According to a fit to the RPA's screening (on r2SCAN's bands), beryllium phosphorus nitride (BeP2N4) (space group R-3) has a range-separation parameter of 1.47 Å⁻¹.
According to anisotropic Eliashberg theory in PBEsol, C54 titanium digermanide (space group Fddd) has a superconducting critical temperature T_c (anisotropic Migdal–Eliashberg) of 0.0 K.
According to r2SCAN+rVV10, the (10-1) surface plane of SrCuSbOSe2 (space group P21/m) has a valence band maximum below the vacuum level of 4.44 eV.
At the r²SCAN level, CaMoN2 (space group P63/mmc) shows a shear modulus of 162 GPa and a Young's modulus E of 395 GPa.